First-principles data

LDA on r²SCAN+rVV10 geometries gives a freestanding (10-10)-oriented film of wurtzite GaN (P63mc, 6 cation layers thick) (2×1 cell, with 1 H2O taken up on each face per 33 Å² cell) (remark: not checked against measurements) a total energy minus the energies of bulk wurtzite (B4, P63mc) and isolated H2O at 0 K of 113.0 meV per cation.
PBEsol on r²SCAN+rVV10 geometries predicts that a free-standing (10-10) film of 6 cation layers cut from wurtzite (P63mc) AlN (2×1 cell, with 1 H2O taken up on each face per 31 Å² cell) (remark: not checked against measurements) has a total energy minus the energies of bulk wurtzite (B4, P63mc) and isolated H2O at 0 K of 72.3 meV per cation.